[HSE06] Heusler Co2FeGe in Fm-3m, +1.6% uniaxial strain along [111] (remark: without LO-TO splitting): maximum zone-center phonon frequency (no LO-TO splitting) = 251 cm-1
[PBEsol] BaPtAs2O8 in C2/m (remark: without LO-TO splitting): maximum zone-center phonon frequency (no LO-TO splitting) = 884 cm-1
[LDA] Zr3S4Te2 in P-3m1, at 6 GPa (remark: without LO-TO splitting): maximum zone-center phonon frequency (no LO-TO splitting) = 361 cm-1
[SOGGA] hexagonal hafnium diboride, -1% uniaxial strain along [1-100] (remark: without LO-TO splitting): maximum zone-center phonon frequency (no LO-TO splitting) = 868 cm-1